First-principles data

Formula	Case	Theory	Remark	Thermochemical threshold Eth(0 K) [eV]
gas-phase dissociative ionization e⁻ + AlMe2(hmds) → AlMe2⁺ + hmds + 2 e⁻	hmds: bis(trimethylsilyl)amido	B2GP-PLYP-D3(BJ)//ωB97X-D3(BJ)	not checked against measurements	11.05
gas-phase dissociative electron attachment e⁻ + SbCl2(OiPr) → SbCl2 + OiPr⁻	-	CCSD(T)//ωB97X-D3(BJ)	not checked against measurements	1.51